gallium mononitride (GaN) [P63mc], knocked-on gallium atom, wurtzite, PKA coordinated by 4 N, 192-atom box at 0 K, initial velocity along [-0.7 1 -0.3 0.12], 50° from the closest bond, line of flight 0.8 Å from the Ga atom 3.1 Å in front by r²SCAN molecular dynamics => maximum kinetic energy of any atom other than the PKA at a recoil energy of 11.9 eV 2.5 eV, maximum kinetic energy of any atom other than the PKA at a recoil energy of 14.3 eV 2.6 eV, maximum kinetic energy of any atom other than the PKA at a recoil energy of 17.2 eV 3.1 eV, maximum kinetic energy of any atom other than the PKA at a recoil energy of 20.6 eV 4.0 eV, maximum kinetic energy of any atom other than the PKA at a recoil energy of 24.8 eV 5.2 eV, maximum kinetic energy of any atom other than the PKA at a recoil energy of 29.7 eV 6.5 eV
Al3Ir [P63/mmc], cleavage along the (01-12) plane, Na3As prototype by r2SCAN (remark: this method missed its lab check; leaves out plastic flow and lattice trapping) => minimum Griffith mode-I fracture toughness over crack-front directions 0.67 MPa m^0.5, highest mode-I Griffith critical stress intensity K_G among all crack-front directions 0.82 MPa m^0.5
entrance-channel complex of gas-phase protonolysis, Al(N(CH3)2)3 + CH3SH → Al(N(CH3)2)2(CH3S) + HN(CH3)2, multiplicity: singlet by PW6B95-D3(BJ)//ωB97X-D3(BJ) (remark: not checked against measurements) => H_rel (298 K, separated reactants as zero) -45.6 kJ/mol
gas-phase oxidative addition Ru(Me-amd)2(CO) + HI → RuH(Me-amd)2I(CO), Me-amd: N,N'-dimethylacetamidinate by ωB97M-V//ωB97X-D3(BJ) => Eckart-barrier tunneling enhancement factor at the highest saddle point at 100 °C 1, Eckart-barrier tunneling enhancement factor at the highest saddle point at 200 °C 1, Eckart-barrier tunneling enhancement factor at the highest saddle point at 300 °C 1, Eckart-barrier tunneling enhancement factor at the highest saddle point at 400 °C 1
amorphous In-Ga-O with In:Ga = 1:5, O atom (neighbours Ga at 1.81 Å (which has 4 O), Ga at 2.03 Å (6 O), Ga at 2.05 Å (5 O), Ga at 2.19 Å (5 O); 2.34 Å from the defect) at an O vacancy (charge +2; the missing O was bonded to 3 Ga; nearest metals Ga at 2.1 Å, Ga at 2.5 Å, Ga at 2.8 Å, Ga at 3.1 Å and Ga at 3.2 Å) by r²SCAN with half a core hole (remark: such values missed their lab check; a learned potential made the glass) => O K-edge XAS onset shift vs. the same atom in the defect-free structure -0.58 eV, O K-edge XANES centroid shift (same atom, with defect minus without) -0.35 eV
2H-aluminium nitride, B_Al–V_N, μ_tot(q = +1) = 0 μB, μ_tot(q = 0) = 1 μB by HSE06 + one-dimensional multiphonon theory (remark: other routes probably dominate; such values missed their lab check badly, and real capture can be far faster) => electron capture cross section by direct multiphonon emission at 300 K for the defect in charge state +1 2.7e-16 cm², electron capture cross section by direct multiphonon emission at 150 K for the defect in charge state +1 5.4e-16 cm², electron capture cross section by direct multiphonon emission at 450 K for the defect in charge state +1 1.9e-16 cm², electron capture coefficient C_n at 300 K by direct multiphonon capture, initial charge state +1 5.8e-09 cm³/s, thermal activation energy of σ_n near 300 K, electron capture at q = +1 -0.02 eV
amorphous In-Ga-O with In:Ga = 1:1, Ga atom (with a share of the trapped electrons; neighbours O at 1.93, 1.96 and 2.00 Å; nearest metal In at 2.80 Å; 1.57 Å from the defect) at an O vacancy (charge 0; the missing O was bonded to 3 In and 1 Ga; nearest metals Ga at 1.6 Å, In at 2.1 Å, In at 2.6 Å, In at 2.6 Å and Ga at 3.6 Å) by r2SCAN (remark: not checked against measurements; a learned potential made the glass; with the core hole its sign may differ) => ΔE_B(Ga 1s, initial state) with respect to the pristine-film Ga average 0.47 eV, Ga 1s binding energy shift without final-state effects, relative to the same atom in the absence of the defect -0.13 eV
the aqueous reaction HF + H7FO12Si8 (SMILES F[Si]12O[SiH]3O[SiH]4O[SiH]5O[SiH](O3)O[SiH](O[SiH](O5)O[SiH](O4)O1)O2) → H8F2O12Si8 (SMILES O[SiH]1O[SiH]2O[SiH]3O[SiH](O1)O[SiH]1O[SiH](O3)O[SiH](O2)O[Si](F)(F)O1), undissociated molecules at 1 mol/L in pure water, no explicit solvent by ωB97M-V/SMD//B3LYP-D4 (remark: checked against only a few measurements; the continuum hydrates HF too weakly) => Gibbs free energy of reaction at 25 °C 0.3 kJ/mol, Δ_rE (electronic) -32.9 kJ/mol